First-principles data

[ωB97X-D3(BJ)] the transition state of the gas-phase protolysis AlH(CH3)2 + CH3CH(CH3)OH → Al(CH3CH(CH3)O)(CH3)2 + H2, singlet path: distance between the Al and H atoms of the bond being broken = 1.81 Å, MBO(Al–H) for the breaking bond = 0.51, distance between the H and O atoms of the bond being broken = 1.23 Å, MBO(H–O) for the breaking bond = 0.38, forming Al–O bond length = 1.87 Å, BO_Mayer(Al–O) of the forming bond = 0.66